Calculated properties

[ωB97M-V/SMD//B3LYP-D4] aqueous cleavage of the Si-Sb bond of SiH2(OH)-SbH2 (a cluster model of antimony-doped silicon) by F⁻ with NH4⁺, 3 more waters included explicitly, 1 mol dm⁻³ etchant with its components already associated, proceeds associatively (remark: this method missed its lab check; in ωB97M-V/SMD it lies below a neighboring minimum, so is no barrier from that side): Gibbs energy of the second transition state relative to the separated reactants (Si-Sb breaks, 25 °C) = 13.6 kJ/mol
[ωB97M-V/SMD//B3LYP-D4] H2PO4⁻-mediated Zr–O bond scission in the ZrO2 model cluster Zr(OH)3-OZr(OH)3 in water, 3 additional explicit water molecules, 1 M etchant, pathway in which the metal first binds the incoming group (remark: this method missed its lab check; in ωB97M-V/SMD it lies below a neighboring minimum, so is no barrier from that side; includes the metal's uptake of water; the metal may hold too few waters; forms with a further bridge, which can be much lower, were left out): Gibbs energy of the second transition state relative to the separated reactants (H transfer, 25 °C) = -94.8 kJ/mol